First-principles data

CH3C adsorbed on Al/Ir-terminated IrAl(110), surface cell area 1.02 nm² by r2SCAN+rVV10//rev-vdW-DF2 (remark: not checked against measurements; lies above a mixture of thinner and denser layers in rev-vdW-DF2) -> adlayer formation energy per adsorbate at 8.8/nm², with gaseous CH4 and H2 as reference states 2.60 eV
gas-phase reaction CH3C(NH)NH2 → NH2CNH + CH3 by a collision-limit estimate on ωB97M(2)//PBE0-D3(BJ) with Lindemann falloff (remark: not checked against measurements) -> log10 of the upper limit to the rate constant in s⁻¹ at 300 °C in 100 Pa of N2 -16.1
wurtzite AlN (P63mc, No. 186), yttrium-hydrogen pair (Y(Al)–H(i)), lowest formation energy configuration for each q by DFT-r2SCAN (remark: not checked against measurements) -> V_rel (q = +1, E_F = VBM) 14.4 Å3, ΔV_rel (q = +1, E_F = E_C) 21.2 Å3, rate of change of the formation energy with equibiaxial tensile strain in (001), charge +1, Fermi level at the top of the valence band -228 meV/%, minimum ∂E_form/∂ε over orientations, uniaxial tension along [100] with lateral relaxation, charge state +1, Fermi level at E_v -83 meV/%, formation energy change per unit tensile strain under [100] uniaxial stress, highest value over orientations, q = +1, E_F at the valence band maximum -77 meV/%
methylated amorphous SiO2 (a model of SiOCH), with 2.8 Si-CH3 and 1.4 OH per nm², RuO4 adsorbed on a full inhibitor layer of butyl(dimethylamino)dimethylsilane (bound by SiMe2(nBu)(NMe2) + H* → SiC6H15* + C2H7N; 0.7 per nm²), 1.45 nm² cell, gas at 10 Pa by transition-state theory on HSE06-D3(BJ)//r2SCAN+rVV10 (remark: not checked against measurements; one patch of a glass that a learned potential made; the slab may have a lower form; with estimated vibrations) -> log10 of the equilibrium fractional coverage by the intact molecule at 250 °C, ignoring reactions -7.3
bixbyite In2O3 (Ia-3), S on O's site, net spin 1 μB at charge +1 and 0 μB at charge 0 by HISS (remark: one charge is never the lowest (negative U); such values missed their lab check) -> energy released on relaxing charge state +1 from the equilibrium geometry of charge state 0 to its own 1.00 eV, Huang–Rhys S of the final charge state +1 after a vertical transition at the geometry of charge state 0 34, effective phonon energy ħΩ in charge state +1, along the +1/0 configuration coordinate 25 meV, energy released on relaxing charge state 0 from the equilibrium geometry of charge state +1 to its own 1.57 eV, Huang–Rhys S of the final charge state 0 after a vertical transition at the geometry of charge state +1 47, effective phonon energy ħΩ in charge state 0, along the +1/0 configuration coordinate 31 meV
short-circuited ZrN(111)/HfO2(001)/ZrN(111) capacitor with a polar Pca2_1 film and Zr-terminated electrodes, single-domain film with 8 cation layers, abrupt contacts to rock-salt ZrN strained to the film's lattice, zero of polarization at cubic fluorite, first layer at the contact that the polarization points away from by r2SCAN+rVV10 (remark: not checked against measurements; the electrode is strained by up to 6.9%) -> out-of-plane polar off-centering of cations relative to anions in cation plane 2 0.25 angstrom, out-of-plane polar off-centering of cations relative to anions in cation plane 3 0.26 angstrom, out-of-plane polar off-centering of cations relative to anions in cation plane 4 0.27 angstrom, out-of-plane polar off-centering of cations relative to anions in cation plane 5 0.27 angstrom, out-of-plane polar off-centering of cations relative to anions in cation plane 6 0.26 angstrom, out-of-plane polar off-centering of cations relative to anions in cation plane 7 0.26 angstrom
the reaction Sc(acac)* → Sc* + acac* on Sc/Si-terminated ScSi(010) (axes c < a < b), acac: acetylacetonate by harmonic transition-state theory on optB88-vdW//rev-vdW-DF2 (remark: the same calculation in rev-vdW-DF2 missed its lab check on barriers; the program warned about an electronic state) -> 200 °C forward rate constant, log10(k/s⁻¹) -12.0, 300 °C forward rate constant, log10(k/s⁻¹) -7.4, 400 °C forward rate constant, log10(k/s⁻¹) -4.3, base-10 logarithm of the per-site reverse rate constant in s⁻¹ at 300 °C and unit coverages 11.3
La-doped wurtzite Al0.67Sc0.33N with La on 8.33% of cation sites, (0001) film, +3% biaxial strain, one Al28Sc16La4N48 SQS, single-domain by DFT-r2SCAN (remark: not checked against measurements) -> stiffness matrix element C11 231 GPa, stiffness matrix element C12 117 GPa, stiffness matrix element C13 120 GPa, stiffness matrix element C33 161 GPa, stiffness matrix element C44 98 GPa
monolayer WSe2 capped with amorphous Al2O3, Al atom (bonded to 5 O at 1.84 to 2.03 Å; 5.8 Å into the amorphous Al2O3 from the interface) in a stack by r2SCAN ΔSCF on HSE06+D3(BJ) geometries (remark: atoms' shifts narrowly missed their lab check; one small model of the interface; the frozen core made Al's shifts 12% off in test molecules) -> ΔE_B(Al 2p) referenced to the average line position inside the a-Al2O3 layer 0.45 eV
aqueous cleavage of the Zn-O bond of Zn(OH)(H2O)2-OZn(OH)(H2O)2 (a cluster model of an oxide of In, Ga, Zn or Sn, such as IGZO or ITO) by water, model with 3 extra explicit waters, bond hydrolysis in pure water by LC-ωPBE-D3(BJ)/SMD//B3LYP-D4 (remark: this method missed its lab check; the metal has fewer neighbors than in many solids, so may react far more easily than its film; the metal may hold too few waters; ωB97M-V's barriers on metals are below measured ones; forms with a further bridge, which can be much lower, were left out) -> free energy of activation ΔG_act (25 °C, max. rise from reactants or any prior minimum) 39.1 kJ mol⁻¹, log10 of the per-bond transition state theory rate in s⁻¹ at 25 °C in pure H2O 5.9
amorphous InGaZnO_x (In/Ga/Zn molar ratio 2/1/2), In atom (neighbours O at 2.08, 2.12, 2.16, 2.16 and 2.22 Å; nearest metal Zn at 3.03 Å; 3.17 Å from the defect) at interstitial H (charge 0; as H on metal; nearest metals Zn at 1.7 Å, In at 2.0 Å, Zn at 3.1 Å, In at 3.2 Å and Ga at 3.3 Å) by DFT-r2SCAN (remark: a learned potential made the glass; the structure isn't a minimum in HSE06; this method's Ga and In couplings were 30 to 70% too small in two measured radicals; the isotropic part lacks core polarization; this form is never the stable one in HSE06) -> Fermi contact term for ¹¹⁵In -55.7 MHz, smallest-magnitude principal value of the ¹¹⁵In hyperfine tensor -54.1 MHz, A_mid(¹¹⁵In) (hyperfine principal value of intermediate magnitude) -55.3 MHz, principal ¹¹⁵In hyperfine coupling constant of greatest magnitude -57.6 MHz
amorphous Ga2O3, O atom (bonded to 3 Ga; 2.47 Å from the defect) at an O vacancy (charge 0; the missing O was bonded to 3 Ga; nearest metals Ga at 1.6 Å, Ga at 1.6 Å, Ga at 3.0 Å, Ga at 3.1 Å and Ga at 3.8 Å) by LAK on r2SCAN geometries (remark: such values missed their lab check; a learned potential made the glass; the sign means little, as η is near 1) -> ¹⁷O NMR quadrupolar coupling parameter C_Q -4.90 MHz
amorphous-phase InGaZnO4, O atom (bonded to 1 In, 1 Ga and 1 Zn at 1.87 to 2.10 Å), quenched, defect-free, sample ID 4 by HSE06 on r2SCAN geometries (remark: such values missed their lab check; a learned potential made the glass) -> ¹⁷O NMR quadrupolar coupling parameter C_Q 4.57 MHz
reaction 5 Ni(EtCp)2(g) + 3 AlI3(g) → Ni5Al3(s) + 10 cyclo[C(CHCH3)CHCHCHCH](g) + 5 H2(g) + 9/2 I2(g) by ωB97M(2) with measured sublimation enthalpies and rev-vdW-DF2's formation energy of the solid (remark: the same calculation in ωB97M-V missed its lab check) -> ΔH_298K for the reaction 17.39 eV
β-Si3N4(0001) surface with OH and NH densities of 6.0 and 6.0 nm⁻², respectively, reaction O-H* + SiMe2(NMe2)2 → O-SiMe2(NMe2)* + HNMe2 (SiMe2(NMe2)2 = bis(dimethylamino)dimethylsilane), cell footprint 1.50 nm², gas pressure set to 10 Pa by transition-state theory on HSE06-D3(BJ)//r2SCAN+rVV10 (remark: r2SCAN+rVV10 missed its lab check on sticking probabilities; a lower path may exist; the slab has a lower form) -> Arrhenius activation energy of the reaction from the adsorbed state at 250 °C 0.89 eV, log10(k/s⁻¹) from the adsorbed state at 250 °C 2.9, log10(k_−1/s⁻¹) for the reverse step at 250 °C -7.3, log10 of the reaction probability per impingement at T = 250 °C -6.4
gaseous TiH2Cl2, name: dichlorodihydridotitanium by ωB97X-D3(BJ) -> ZPVE 0.408 eV, ω_min (harmonic) 105 cm-1, highest harmonic vibrational frequency 1868 cm-1
amorphous organosilicate dielectric (SiCOH) with a CH2 bridge fraction of 0.25 (model composition Si32C16O48H32), one Kr atom, lowest-energy interstitial site of one cell, centre 2.76 Å from the nearest pristine host atom, shortest contact with the host Kr···H 2.89 Å, static configuration by r2SCAN+rVV10 (remark: the glass is a bond-switching model) -> net charge on the Kr atom by Bader partitioning 0.01 e, maximum displacement d_max of any glass atom 0.17 angstrom, distortion energy of the glass matrix 0.01 eV
BPSG (Si28B6P4O75 model, Si:B:P = 14:3:2), one Ar atom by transition-state theory on rev-vdW-DF2 on r2SCAN+rVV10 geometries (remark: not checked against measurements; the glass is a bond-switching model; uncertain by an order of magnitude or more; a real film may be far more permeable) -> log10 P (P in mol m⁻¹ s⁻¹ Pa⁻¹, dilute gas, 25 °C, median of 5 cells) -32.5, log10 P (P in mol m⁻¹ s⁻¹ Pa⁻¹, dilute gas, 200 °C, median of 5 cells) -25.6, log10 P (P in mol m⁻¹ s⁻¹ Pa⁻¹, dilute gas, 400 °C, median of 5 cells) -22.1, log10 P (P in mol m⁻¹ s⁻¹ Pa⁻¹, dilute gas, 900 °C, median of 5 cells) -18.6
amorphous In-Ga-Zn oxide (In:Ga:Zn = 1:2:1), O atom (bonded to 1 In and 2 Ga; 3.63 Å from the defect) (the higher in coupling of 2 such) at an O vacancy holding two H (charge 0; as two H on metals; the missing O was bonded to 1 Ga and 3 Zn; nearest metals Zn at 1.7 Å, Zn at 1.9 Å, Zn at 1.9 Å, Ga at 2.4 Å and In at 3.5 Å) by HSE06 on r2SCAN geometries (remark: such values missed their lab check; a learned potential made the glass; includes a lasting rearrangement of the glass) -> ¹⁷O NMR quadrupolar coupling parameter C_Q 6.30 MHz
Y2Au2In (P4/mbm, No. 127), crystal structure from r2SCAN by HSE06 + Boltzmann transport with a constant mean free path (remark: not checked against measurements) -> Δρ_⊥/ρ_0 (orbital, averaged over three axes, Bλ = 100 T·nm) 3.2 %, Δρ_⊥/ρ_0 (orbital, averaged over three axes, Bλ = 1000 T·nm) 61 %, three-axis-averaged longitudinal orbital magnetoresistance at Bλ = 100 T·nm 2.3 %, three-axis-averaged longitudinal orbital magnetoresistance at Bλ = 1000 T·nm 25 %
gas-phase reaction WOCl4 → WCl4 + O by ωB97M-V//PBE0-D3(BJ) (remark: not checked against measurements; unsure, as CCSD(T) disagrees) -> bond strength as the dissociation enthalpy at T = 298 K 558.9 kJ mol⁻¹, ΔG (298 K, 1 bar) 512 kJ mol⁻¹, ΔG (500 K, 1 bar) 482 kJ mol⁻¹, ΔG (700 K, 1 bar) 453 kJ mol⁻¹
sapphire (Al2O3), hafnium on the aluminum site (Hf(Al)), N↑ − N↓ equivalent to 1 μB at q = 0 and 0 μB at q = -1 by DFT-r2SCAN (remark: one vibration describes it poorly; such values missed their lab check) -> Huang–Rhys S of the final charge state 0 after a vertical transition at the geometry of charge state -1 50, effective phonon energy ħΩ in charge state 0, along the 0/-1 configuration coordinate 43 meV, effective phonon energy ħΩ in charge state -1, along the 0/-1 configuration coordinate 46 meV, emission FWHM at 0 K for hole capture in charge state -1 0.65 eV
NH adsorbed on Si/Ti-terminated C54-TiSi2(131) (axes a < b < c) by rev-vdW-DF2 -> shortest N–Si bond length between adsorbate and surface 1.77 angstrom, shortest N–Ti bond length between adsorbate and surface 2.11 angstrom, intramolecular N–H bond length of the adsorbed species 1.02 angstrom
monoclinic P21/c Hf0.5Zr0.5O2 co-doped with La (12.5%) and Ta (12.5%) on the cation sublattice, unstressed, disorder represented by a single Hf12Zr12La4Ta4O64 quasirandom cell by DFT (LDA) (remark: not checked against measurements; the polar phase is strongly distorted) -> energy referenced to the polar Pca21 structure -2.1 meV per formula unit